DFT results

According to PBEsol, intermetallic SrLaAu$_4$Sn$_4$ in P4mm, No. 99 has a mean atomic volume of 24.2 Å³/atom.
At the LDA level, TiNb$_2$AlC$_2$ (titanium niobium aluminum carbide) in P6$_3$/mmc, No. 194 shows an average DOS within approximately ±0.4 eV of the Fermi level of 0.296 states/eV per atom.